Formula; Symmetry; Functional; Volume [Å³/atom]
rhombohedral Cl9 Cs3 Mn2 Zn1; R3m; r2SCAN+U+rVV10; 26.8